formula; space group; case; functional; root-mean-square displacement of Ba along one axis at 298 K by r2SCAN [Å]
BaCuScS3; Cmcm; element: Ba; r2SCAN, harmonic; 0.101